We ran HSE06 on the Hf_In defect in ZnInGaO₄ (R3m, rhombohedral) and found that its Hf–O nearest-neighbour bond length for charge +1 is 2.10 Å and its hafnium displacement from the lattice site in the +1 charge state is 0.20 Å.